Relaxed structures from a DFT study of a free-standing 1.49 nm diameter [110] nanowire of AuAl2 (Fm-3m); 41 atoms per repeat

They can include metastable forms, forms that only their symmetry keeps from distorting, and reference structures, such as a clean host or a free molecule. Many lattices were held, and may come from another functional.

A wire (27 Al and 14 Au atoms), relaxed in PBEsol:
41
Lattice="4.2457 0 0 0 25.5 0 0 -12.75 22.0836" pbc="T F F"
Al 0 4.799 4.705
Al 2.123 8.377 4.835
Au 2.123 5.92 5.49
Au 0 2.431 5.602
Au 0 9.571 5.622
Al 2.123 3.49 6.368
Al 0 7.13 6.371
Al 2.123 10.698 6.505
Al 0 2.205 8.093
Al 2.123 5.892 8.093
Al 0 9.639 8.198
Au 2.123 3.442 8.968
Au 0 7.11 8.99
Au 2.123 10.848 9.035
Au 0 -0.068 9.136
Al 0 4.644 9.818
Al 2.123 1.007 9.879
Al 2.123 8.371 9.861
Al 0 11.961 9.902
Al 2.123 3.434 11.569
Al 0 7.157 11.595
Al 2.123 10.824 11.578
Al 0 -0.125 11.668
Au 0 4.685 12.419
Au 2.123 0.99 12.463
Au 2.123 8.378 12.458
Au 0 12.056 12.461
Al 0 2.223 13.31
Al 2.123 5.927 13.318
Al 0 9.599 13.322
Al 2.123 12.739 13.673
Al 2.123 1.191 14.998
Al 0 4.781 15.067
Al 2.123 8.363 15.058
Al 0 12.098 15.089
Au 0 2.331 15.862
Au 2.123 5.974 15.928
Au 0 9.606 15.925
Al 2.123 10.977 16.165
Al 2.123 3.538 16.63
Al 0 7.162 16.689

A wire (27 Al and 14 Au atoms), relaxed in r2SCAN:
41
Lattice="4.2457 0 0 0 25.5 0 0 -12.75 22.0836" pbc="T F F"
Al 0 4.804 4.721
Al 2.123 8.38 4.818
Au 2.123 5.923 5.485
Au 0 2.428 5.602
Au 0 9.57 5.619
Al 0 7.137 6.342
Al 2.123 3.498 6.364
Al 2.123 10.695 6.506
Al 0 2.196 8.089
Al 2.123 5.901 8.095
Al 0 9.654 8.184
Au 2.123 3.439 8.967
Au 0 7.113 8.974
Au 2.123 10.848 9.04
Au 0 -0.071 9.134
Al 0 4.648 9.82
Al 2.123 1.004 9.889
Al 2.123 8.366 9.852
Al 0 11.954 9.917
Al 2.123 3.437 11.578
Al 0 7.142 11.584
Al 2.123 10.832 11.588
Al 0 -0.109 11.667
Au 0 4.671 12.427
Au 2.123 0.984 12.468
Au 2.123 8.372 12.454
Au 0 12.053 12.474
Al 0 2.197 13.327
Al 2.123 5.916 13.316
Al 0 9.593 13.318
Al 2.123 12.762 13.671
Al 2.123 1.177 15.007
Al 0 4.775 15.085
Al 2.123 8.377 15.061
Al 0 12.08 15.075
Au 0 2.329 15.862
Au 2.123 5.98 15.926
Au 0 9.619 15.918
Al 2.123 10.984 16.187
Al 2.123 3.542 16.627
Al 0 7.175 16.677
